Within r²SCAN, the neutral Vac_{Al} defect (next to 1 P and 3 Sb) in InAl₃P₃Sb (R3m) (32-atom cell, from the pure elements) (remark: doubtful) is found to have a formation energy of 2.53 eV.
Within r²SCAN, the neutral Se_{S} defect (site 2 of 2) in Pb₇S₃Se₄ (C2/m) (28-atom cell, from the pure elements) is found to have a formation energy of 0.01 eV.